Within r²SCAN+rVV10 shifted to the HSE06 gap, Rb3PaV2Te6 [C2/m] is found to have a n(589 nm, E ⊥ ab) of 2.56, a refractive index at 589 nm for light polarized along b of 3.22 and an a-axis refractive index at 589 nm of 3.23.
Within r²SCAN shifted to the HSE06 gap, AgSO4 [Pnma] is found to have an a-axis refractive index at 589 nm of 3.48, a refractive index at 589 nm for light polarized along b of 4.96 and a refractive index at 589 nm for light polarized along c of 3.65.
LiAc(CO3)2 [C2/c] was studied in r²SCAN shifted to the HSE06 gap, where its 589 nm refractive index for polarization 8° off the c-axis equals 1.60, its refractive index at 589 nm for light polarized along b equals 1.73 and its refractive index (589 nm, nearly ⊥ bc plane) equals 1.75.
NaZnScCl6 [P-31c] was studied in r²SCAN+rVV10 shifted to the HSE06 gap, where its refractive index at 589 nm (E ⊥ c) equals 1.83 and its refractive index at 589 nm for light polarized along c equals 1.80.
Within r²SCAN+rVV10 shifted to the HSE06 gap, LiBaP [P$\bar{6}$m2, hexagonal] is found to have a refractive index at 589 nm (E ⊥ c) of 3.28 and a refractive index at 589 nm for light polarized along c of 3.41.
Within r²SCAN shifted to the HSE06 gap, Ca$_2$NpO$_5$ [Cmcm, orthorhombic] is found to have an a-axis refractive index at 589 nm of 1.86, a refractive index at 589 nm for light polarized along b of 1.89 and a refractive index at 589 nm for light polarized along c of 1.95.
Cs$_4$PuO$_5$ [I4, tetragonal] was studied in r²SCAN+rVV10 shifted to the HSE06 gap, where its refractive index at 589 nm (E ⊥ c) equals 1.93 and its refractive index at 589 nm for light polarized along c equals 1.85.
Within r²SCAN+rVV10 shifted to the HSE06 gap, Cs$_2$Sn$_2$Se$_3$ [P$\bar{1}$, triclinic] is found to have a refractive index for 589 nm light polarised at an angle of 39° to the b-axis of 2.58, a 589 nm refractive index along an indicatrix axis inclined at 26° to a of 3.17 and a 589 nm refractive index for polarization 18° off the c-axis of 3.56.
Co$_3$Mn$_3$Nb$_2$O$_{16}$ [P1, triclinic] was studied in r²SCAN+U shifted to the HSE06 gap, where its refractive index at 589 nm nearly normal to the ab plane equals 2.59, its refractive index for 589 nm light polarised at an angle of 8° to the b-axis equals 2.69 and its refractive index (589 nm, nearly ⊥ bc plane) equals 2.77.
Li4PtHfO6 [C2] was studied in r²SCAN shifted to the HSE06 gap, where its n(589 nm, E ⊥ ab) equals 2.06, its a-axis refractive index at 589 nm equals 2.16 and its refractive index at 589 nm for light polarized along b equals 2.16.
Fr$_2$AmCl$_8$ [C2/m, monoclinic] was studied in r²SCAN+rVV10 shifted to the HSE06 gap, where its refractive index for 589 nm light polarised at an angle of 31° to the b-axis equals 1.85, its 589 nm refractive index for polarization 32° off the c-axis equals 1.87 and its 589 nm refractive index along an indicatrix axis inclined at 34° to a equals 2.29.
Within r²SCAN shifted to the HSE06 gap, RbBiO3 [R-3] is found to have a refractive index at 589 nm (E ⊥ c) of 2.09 and a refractive index at 589 nm for light polarized along c of 2.00.